Computed values

Sn$_{2}$CS (#194)
functional: DFT-LDA
remark: doubtful
density of states N(E) averaged over approximately E$_{F}$ ± 0.2 eV: 0.327 states/eV per atom

MoSeTe, free-standing 2D crystal
functional: GGA-PBEsol
calculated bandgap energy: 1.17 eV

Li$_{2}$ZrMoO$_{6}$ (#146), +3% shear, axes [11-20] and [0001]
functional: GGA-PBE
remark: doubtful
hole effective mass (harmonic mean over directions): 2.269 mₑ

In2AlAs2Sb (P3m1), -2.4% biaxial strain in the (0001) plane
functional: GGA-PBEsol
remark: without LO-TO splitting
maximum zone-center phonon frequency (no LO-TO splitting): 343 1/cm

BiSnSbS$_{4}$, free-standing 2D crystal
functional: AM05
remark: doubtful
electron affinity χ: 5.15 eV

Ti$_{5}$Nb$_{5}$Ge$_{6}$ (#38), +3.6% strain applied along the [100] axis
functional: GGA-PBE
density of states N(E) averaged over approximately E$_{F}$ ± 0.4 eV: 0.751 states/eV per atom

CaPbZr$_{2}$O$_{6}$ (#123)
functional: DFT-LDA
average volume per atom: 13.7 Å³/atom

fluorite cadmium(II) fluoride
functional: r2SCAN meta-GGA
total (electronic + ionic) dielectric constant: 7.9
experiment: static permittivity 8.33 (300 K, 100 kHz to 10 MHz)

cubic perovskite cesium lead tribromide, -0.8% strain applied along the [111] axis
functional: PBE+D3(BJ)
remark: without LO-TO splitting
maximum zone-center phonon frequency (no LO-TO splitting): 94 1/cm

cubic Laves phase LaIr$_{2}$
functional: GGA-PBEsol
remark: doubtful
density of states N(E) averaged over approximately E$_{F}$ ± 0.2 eV: 0.571 states/eV per atom

ZnRuPBi (#160)
functional: GGA-PBE
ΔE$_{f}$: 0.07 eV per atom

W$_{3}$CrO$_{12}$ (#25)
functional: GGA-PBEsol
ΔE$_{f}$: -2.01 eV per atom

SnSi$_{5}$ (#156)
functional: GFN1-xTB (tight binding)
wavenumber of the lowest-lying optical phonon at the Brillouin zone centre (negative if imaginary): 51.01 1/cm

hexagonal-diamond germanium, -0.75% (0001) biaxial strain
functional: r2SCAN meta-GGA
wavenumber of the lowest-lying optical phonon at the Brillouin zone centre (negative if imaginary): 57.11 1/cm

thulium nickel borocarbide (#139), +1.5% shear, axes [001] and [100]
functional: GGA-PBE
density of states N(E) averaged over approximately E$_{F}$ ± 0.2 eV: 1.359 states/eV per atom
spin polarization P close to the Fermi level: -78.08 %
maximum atom-resolved spin moment: 1.422 μB
E$_{strained}$ − E$_{unstrained}$: 0.464 meV atom⁻¹
stress in shear: 0.926 GPa

Cd3Hg3S5Se (P3m1), -1% biaxial strain in the (0001) plane
functional: GGA-PBEsol
E$_{strained}$ − E$_{unstrained}$: 1.678 meV atom⁻¹
mean in-plane normal stress in the tension-positive convention: -0.939 GPa

BaCaNb2O6 (P4/mmm), +0.75% uniaxial strain along [100]
functional: GGA-PBEsol
c lattice constant: 8.034 Å
density ρ: 5.816 g/cm³
average nearest-neighbor distance: 2.167 Å
min. Ca–1NN distance: 2.782 Å
maximum first-shell Ca–neighbour separation r$_{max}$: 2.857 Å
average transverse strain: -0.185 %

YPt2Ga2 (I4/mmm), -4.5% biaxial strain in the (110) plane, other dimensions held
functional: optB88-vdW
calculated bandgap energy: 0.00 eV

Ag$_{2}$NiGeO$_{4}$ (#25), -1% (001) biaxial strain
functional: PET-OMat-S (machine-learned potential)
remark: doubtful: it relaxed to a cell whose proportions differ from the given one's by over 8%
average volume per atom: 11.9 Å³/atom

NbSi$_{6}$C$_{7}$ (#160)
functional: GGA-PBE
density of states N(E) averaged over approximately E$_{F}$ ± 0.4 eV: 0.173 states/eV per atom

Y3CF5 (P-62m)
functional: GGA-PBE
remark: doubtful: it includes the strain energy of another functional's geometry
ΔE$_{f}$: -2.85 eV per atom

Cu$_{2}$NiAg (#216)
functional: r2SCAN meta-GGA
average volume per atom: 12.6 Å³/atom

Ba$_{2}$ZrTiO$_{6}$ (#123), -1% (001) biaxial strain
functional: SevenNet-0 (machine-learned potential)
E$_{strained}$ − E$_{unstrained}$: 2.850 meV atom⁻¹
mean in-plane normal stress in the tension-positive convention: -3.264 GPa

Al5P2As2Sb (Imm2)
functional: DFT-LDA
calculated bandgap energy: 0.83 eV

VNbN$_{2}$ (#156)
functional: MACE-MPA-0 (machine-learned potential)
remark: doubtful: it relaxed to a cell whose proportions differ from the given one's by over 8%
G$_{Hill}$: 36.82 GPa
Young's modulus (Voigt–Reuss–Hill average): 103.3 GPa
second-order elastic constant C$_{11}$: 243.9 GPa
second-order elastic constant C$_{12}$: 178.9 GPa
second-order elastic constant C$_{13}$: 139.5 GPa
second-order elastic constant C$_{33}$: 209.7 GPa

KCu$_{2}$CoF$_{7}$ (#15)
functional: PBE+U
maximum atom-resolved spin moment: 2.780 μB

Be$_{2}$BVO$_{6}$ (#146)
functional: HSE03
calculated smallest direct gap: 4.260 eV

ordered GaAs$_{0.75}$Sb$_{0.25}$ (#160)
functional: PET-OMAD-S (machine-learned potential)
ΔE$_{f}$: -0.24 eV per atom

WMoS4, sheet, +0.5% biaxial strain in its plane
functional: HSE06 hybrid DFT
calculated bandgap energy: 2.18 eV

Hf$_{2}$Zr$_{7}$Co$_{2}$As$_{4}$ (#127)
functional: GGA-PBE
maximum atom-resolved spin moment: 0.000 μB

PtSe$_{2}$ (platinum diselenide), free-standing 2D crystal, ε$_{yy}$ = +1%, other strain components zero, y in-plane and ⊥ shortest lattice vector
functional: r2SCAN meta-GGA
average nearest-neighbor distance: 2.514 Å
thickness d from the bottommost to the topmost atom: 2.618 Å
min. Se–1NN distance: 2.514 Å
maximum first-shell Se–neighbour separation r$_{max}$: 2.520 Å

Sn (tin) (#166)
functional: PBE+D3
remark: doubtful
Fermi-surface average of v$_{F}$: 13.81 10⁵ m/s